## TlAgCd2F4Cl2 in I4mm, at 1 GPa
PET-OMat-S (machine-learned potential) results
remark: doubtful: it relaxed to a cell whose proportions differ from the given one's by over 8%; without LO-TO splitting
highest zone-center phonon frequency: 431 cm-1

## YIn2SbTe6 in Pm
rVV10 results
remark: without LO-TO splitting
highest zone-center phonon frequency: 167 cm-1

## BaAgSn in P63/mmc
HSE results
remark: without LO-TO splitting
highest zone-center phonon frequency: 152 cm-1

## ZrSSe in P21/m, +1.5% biaxial strain in the (100) plane, other dimensions held
optPBE-vdW results
remark: without LO-TO splitting
highest zone-center phonon frequency: 295 cm-1

## Pd2PtIn3 in P-3m1
HSE12s results
remark: without LO-TO splitting
highest zone-center phonon frequency: 156 cm-1

## CoCuAl in I4mm
GGA-PBEsol results
remark: without LO-TO splitting
highest zone-center phonon frequency: 329 cm-1

## PtTe5 in P2/m, +1.12% shear strain between [010] and [100]
r²SCAN results
remark: without LO-TO splitting
highest zone-center phonon frequency: 161 cm-1

## Sn3TeSe5 in P3m1
rVV10 results
remark: without LO-TO splitting
highest zone-center phonon frequency: 220 cm-1

## Cr4N in Cmmm
HSE results
remark: without LO-TO splitting
highest zone-center phonon frequency: 616 cm-1

## Ga2GeSb2Te7 in P-3m1, on the lattice of Sc2GeSb2Te7
r²SCAN+rVV10 results
remark: without LO-TO splitting
highest zone-center phonon frequency: 181 cm-1

## LaRhAs in I41md
HSE results
remark: without LO-TO splitting
highest zone-center phonon frequency: 246 cm-1

## Ag2Pd3Zn in P4/mmm
SevenNet-0 (machine-learned potential) results
remark: without LO-TO splitting
highest zone-center phonon frequency: 187 cm-1

## AuC2N3 in Cmcm, +1.2% biaxial strain in the (001) plane
r²SCAN+D3(BJ) results
remark: without LO-TO splitting
highest zone-center phonon frequency: 2434 cm-1

## LaZnSn2 in P4/nmm
GGA-PBEsol results
remark: without LO-TO splitting
highest zone-center phonon frequency: 173 cm-1

## La3AuS6 in P-1
PBE0 results
remark: without LO-TO splitting
highest zone-center phonon frequency: 351 cm-1

## NbRh2Pd in P4/mmm
GGA-PBEsol results
remark: without LO-TO splitting
highest zone-center phonon frequency: 220 cm-1

## InGa3P3Bi in R3m
GFN1-xTB (tight binding) results
remark: without LO-TO splitting
highest zone-center phonon frequency: 326 cm-1

## In4BP4As in I-4m2, at 1 GPa
GFN1-xTB (tight binding) results
remark: without LO-TO splitting
highest zone-center phonon frequency: 569 cm-1

## Co2AlSi in Fm-3m, -0.8% biaxial strain in the (110) plane
GGA-PBEsol results
remark: without LO-TO splitting
highest zone-center phonon frequency: 384 cm-1

## CdHgSe2 in Cm, +0.75% biaxial strain in the (001) plane
GGA-PBEsol results
remark: without LO-TO splitting
highest zone-center phonon frequency: 180 cm-1

## GaNbO4 in Pnc2
PET-MAD-S 1.6 (machine-learned potential) results
remark: without LO-TO splitting
highest zone-center phonon frequency: 839 cm-1

## TiTa2Mo3 in Cmm2
SevenNet-l3i5 (machine-learned potential) results
remark: without LO-TO splitting
highest zone-center phonon frequency: 232 cm-1

## In4PAsSb2 in Pmm2
PET-OMat-S+D3(BJ) (machine-learned potential) results
remark: without LO-TO splitting
highest zone-center phonon frequency: 278 cm-1

## Ti4Pt4GeSi3 in I-42m
r²SCAN results
remark: without LO-TO splitting
highest zone-center phonon frequency: 370 cm-1

## PbBr3 in C2/m, +2.25% shear strain between [100] and [010]
r²SCAN+rVV10 results
remark: without LO-TO splitting
highest zone-center phonon frequency: 231 cm-1

## ZrNbP in I4/mmm
r²SCAN results
remark: without LO-TO splitting
highest zone-center phonon frequency: 328 cm-1

## MgPt5P in P4/mmm
PET-OMat-S (machine-learned potential) results
remark: without LO-TO splitting
highest zone-center phonon frequency: 315 cm-1

## Cd4S3Se in I4/mmm, +2% uniaxial strain along [100]
MACE-MPA-0 (machine-learned potential) results
remark: without LO-TO splitting
highest zone-center phonon frequency: 237 cm-1

## Cd2Ge2AsP3 in C2, +2% uniaxial strain along [100], other dimensions held
HSE results
remark: without LO-TO splitting
highest zone-center phonon frequency: 370 cm-1

## RbNbSe3 in Cmc21, +1% biaxial strain in the (001) plane
GGA-PBEsol results
remark: without LO-TO splitting
highest zone-center phonon frequency: 314 cm-1

## Mg2HgZn5Se8 in P3m1
SevenNet-0 (machine-learned potential) results
remark: without LO-TO splitting
highest zone-center phonon frequency: 277 cm-1

## TaVPt6 in Cmmm, +2.4% biaxial strain in the (001) plane, other dimensions held
PET-OMat-S (machine-learned potential) results
remark: without LO-TO splitting
highest zone-center phonon frequency: 166 cm-1